LDA run on BaGe2P2 (R-3m) finished: calculated band gap = 0.00 eV
MACE-MPA-0 (machine-learned potential) run on Sc4Ir3RhPt4Zn4 (P-43m) finished: energy of formation = -0.80 eV per atom
HSE06 run on HfPdGa (P-62m) finished: shear modulus (Hill average) = 77.53 GPa, Young's modulus (Hill average) = 199.5 GPa, elastic constant C11 = 258.4 GPa, elastic constant C12 = 100.3 GPa, elastic constant C13 = 120.1 GPa, elastic constant C33 = 206.8 GPa
r²SCAN run on CdScPS (R3m), on the lattice of CdInPS finished: elastic constant C33 = 100.5 GPa, elastic constant C44 = 11.09 GPa, Poisson's ratio (Hill average) = 0.398, longitudinal speed of sound in a polycrystal = 4.799 km/s, transverse speed of sound in a polycrystal = 1.976 km/s, elastic Debye temperature = 225.9 K